{"formula": "CaCd2Sb2", "sg": "P-3m1", "xc": "r2SCAN with spin–orbit coupling", "remark": "The undoped crystal's own electrons and holes change the coefficient by 10 μV/K or more up to 10¹⁸ per cm³ at 600 K and up to 10¹⁹ at 900 K, and the second set's often at heavier doping and lower temperature too. Those values, of which some even have their sign reversed, hang on the gap, and on giving electrons and holes the same relaxation time. r2SCAN usually makes a gap too narrow. HSE06 gives these bands a gap of 0.56 eV", "intrinsic electron or hole concentration at 300 K [cm^-3]": 3.6e+15, "intrinsic electron or hole concentration at 600 K [cm^-3]": 5.4e+17, "intrinsic electron or hole concentration at 900 K [cm^-3]": 4.3e+18}
{"formula": "monoclinic Bi4Te5S", "sg": "Cm, no. 8", "xc": "HSE06 with spin–orbit coupling", "intrinsic electron or hole concentration at 300 K [cm^-3]": 1.9e+18, "intrinsic electron or hole concentration at 600 K [cm^-3]": 1.2e+19, "intrinsic electron or hole concentration at 900 K [cm^-3]": 3.3e+19}